Calculated properties

According to r2SCAN+SOC, Nb4Ag in I4/m has a mean atomic volume of 18.1 Å³/atom.